DFT results

| formula | symmetry | system | functional | result |
|---|---|---|---|---|
| YC3N5 | Pnma | - | r2SCAN+rVV10 | ρ 2.96 g/cm3; ΔE vs. competing phases 180 meV/atom; atomisation energy per atom 6.14 eV per atom |
| tantalum rhodium antimonide (TaRh6Sb) | P4/mmm | - | DFT-r2SCAN | E_form -0.5 eV per atom |
| Cd2AsSe4F | P-3m1 | - | r2SCAN+rVV10 | atomic volume 23 A^3/atom |
| LiLa3HfTiO9 | P3c1 | (10-14) surface | DFT-r2SCAN | surface energy per unit area 1.1 J m⁻² |
| molybdenum dinitride | Fd-3m | - | DFT-r2SCAN | total magnetic moment per atom 0.0 μ_B/atom |
| zirconium vanadium oxide (Zr2VO5) | Cc | - | r2SCAN+U | ρ 5.16 g/cm3; ΔE vs. competing phases 98 meV/atom |
| InCuCo2MnSi | P4/nmm | - | DFT-r2SCAN | ρ 7.76 g/cm3; ΔE vs. competing phases 223 meV/atom; atomisation energy per atom 4.06 eV per atom; DOS at E_F 0.42 per eV per atom |
| beryllium tin sulfide (Be4SnS4) | P3m1 | - | r2SCAN+rVV10 | total magnetic moment per atom 0.0 μ_B/atom |
| potassium copper telluride (K13Cu15Te14) | P1 | - | HSE06+D3 | ρ 4.89 g/cm3; ΔE vs. competing phases 34 meV/atom |
| ZrNiCu2 | Pmmn | - | DFT-r2SCAN | atomic volume 14 A^3/atom |
| calcium lanthanum germanide (Ca2La3Ge5) | P6_3/mmc | - | DFT-r2SCAN | ρ 4.92 g/cm3; ΔE vs. competing phases 195 meV/atom; atomisation energy per atom 4.23 eV per atom; DOS at E_F 0.96 per eV per atom |
| tetragonal magnesium hydride | - | - | DFT-r2SCAN | total magnetic moment per atom 0.0 μ_B/atom |
| magnesium molybdenum nitride (Mg3MoN4) | P-1 | (10-1) slab | DFT-PBEsol | surface energy per unit area 1.0 J m⁻² |
| Sn4Ru2Fe2Zr3Sc | Pm | - | DFT-r2SCAN | E_form -0.4 eV per atom |
| manganese ruthenium silicide (MnRuSi2) | P2_1 | - | DFT-r2SCAN | atomic volume 13 A^3/atom |
| titanium cobalt boride (TiCoB) | Pnma | - | DFT-r2SCAN | ρ 6.37 g/cm3; ΔE vs. competing phases 77 meV/atom; atomisation energy per atom 5.82 eV per atom; DOS at E_F 0.54 per eV per atom |